compound & symmetry & system & functional & unpaired-spin count for q = 0 & unpaired-spin count for q = -1 & unpaired-spin count for q = -2 & Ni site-projected magnetic moment inside the PAW augmentation sphere, defect charge 0 [Bohr magnetons] & Ni site-projected magnetic moment inside the PAW augmentation sphere, defect charge -1 [Bohr magnetons] & Ni site-projected magnetic moment inside the PAW augmentation sphere, defect charge -2 [Bohr magnetons] \\
\hline
Ga$_{7}$AlAs$_{8}$ & F$\bar{4}$3m, cubic & Ni at the Al position, alloy with an ordered atomic arrangement & r²SCAN & 3 & 2 & 1 & 1.25 & 1.11 & 0.71 \\